Simulation summary

Formula, Space group, System, Method, Remark, Result
h-BN, P63/mmc, "nearest-neighbor N_{B}–Si_{B} pair, at the measured lattice, charge +1", r²SCAN, such values missed their lab check, initial-state N 1s core-level binding energy shift relative to the pristine crystal for an atom 0.8 Å from the defect center 2.07 eV; initial-state N 1s core-level binding energy shift relative to the pristine crystal for an atom 1.4 Å from the defect center 4.83 eV; initial-state N 1s core-level binding energy shift relative to the pristine crystal for an atom 1.9 Å from the defect center 2.30 eV; initial-state N 1s core-level binding energy shift relative to the pristine crystal for an atom 2.0 Å from the defect center 0.88 eV; initial-state N 1s core-level binding energy shift relative to the pristine crystal for an atom 2.6 Å from the defect center 2.03 eV; initial-state N 1s core-level binding energy shift relative to the pristine crystal for an atom 2.7 Å from the defect center 0.88 eV
"Si0.5Ge0.5(100)-(2×1), with one F on each dimer atom", -, "etch step F(g) → F (on the site's own Ge), with the surface's Ge-Si and Ge-F parted, and Si-F formed (the first reaction of F• near the Ge-Si back bond of (*Si)GeF3; once the site has reacted with 2 F2), at a site where one Ge atom starts bonded to F at 1.70, F at 1.75, F at 1.75, F at 2.28, Si at 2.37 Å, 1.22 nm² cell", RPBE//r2SCAN+rVV10, not checked against measurements; one random arrangement of the alloy, "energy of reaction, separated reactants to product -3.39 eV"
"SH/H-terminated Ge(100)-(2×1) (one of each per dimer, all SH on the same side of the dimer row)", -, "band of the torsion of SH bonded to Ge (one mode per cell) at the reacting site after the step S-H* + SiMe3(NMe2) → S-SiMe3* + HNMe2, 1.3 nm² cell", rev-vdW-DF2, not checked against measurements; the product may have lower forms, "infrared intensity I⊥ (per cell, field perpendicular to the surface plane) 1.4 km/mol"
amorphous In2O3, -, "In atom (with a share of the trapped electrons; neighbours O at 2.05, 2.13 and 2.23 Å; nearest metal In at 3.00 Å; 4.37 Å from the defect) at interstitial H (charge -1; as a hydroxyl; nearest metals In at 2.3 Å, In at 2.6 Å, In at 2.7 Å, In at 2.9 Å and In at 3.0 Å)", r²SCAN, "a learned potential made the glass; metals trap two of the electrons, and in HSE06 such forms are almost never as stable as charge +1; includes a lasting rearrangement of the glass", change in s-orbital occupation in the atomic sphere relative to the same atom in the defect-free structure 0.16
a-GaZnO (Ga:Zn = 2:1), -, "O atom (of a hydroxyl; neighbours Zn at 1.91 Å (which has 4 O), Ga at 2.03 Å (5 O); H at 0.974 Å; 0.97 Å from the defect) at interstitial H (charge +1; as a hydroxyl; nearest metals Zn at 2.4 Å, Zn at 2.5 Å, Ga at 2.6 Å, Zn at 2.7 Å and Ga at 3.0 Å), 1 eV broadening, energy scale calibrated to ZnO's measured peak", r2SCAN with half a core hole, not checked against measurements; a learned potential made the glass; includes a lasting rearrangement of the glass, O K-edge peak absorption cross section (single peak) 1.21 Mb
Al(CH3)3* on Al/Rh-terminated RhAl(110) precovered with 3.0 PF3/nm², -, 1.01 nm² cell, rev-vdW-DF2, a bond is so stretched that an adsorbate may be little more than its pieces; an adsorbed state may be short-lived, net atoms-in-molecules (AIM) charge of the adsorbate 0.40 e; adsorption-induced work function change -0.16 eV; ω_max of the adsorbate (harmonic) 3070 1/cm
monoclinic ZrO2, P21/c, "Ni_{Zr} center, charge +2, spin 1, about C1 symmetry, nucleus: Zr with 7 O at 2.03 to 2.38 Å, 2.38 Å from the atom with the most spin", r2SCAN on HSE06 geometries, "a lower, rearranged state exists", Voronoi atomic spin population ρ -0.022 electrons
amorphous InGaZnO4, -, "reaction In-O + NH3 → In-NH2 + H-O of one molecule with one In-O bond, at one 2.27 Å bond picked for a low product, with the attacked In bonded to 5 O, and the leaving O to 1 Ga, 2 Zn and 1 In at angles of 90°, 95° and 118° to the bond", transition-state theory on r2SCAN+rVV10, "not checked against measurements; a learned potential made the glass; other bonds change too; the search is unsure in glasses with a metal; includes the molecule's move from another atom, where it may react more easily; the attacked bond doesn't fully break; no tunnelling or back reaction", "lg k at 400 °C (rate constant k in s⁻¹, reactant molecule already beside the bond) -1.0; lg k at 900 °C (rate constant k in s⁻¹, reactant molecule already beside the bond) 5.0"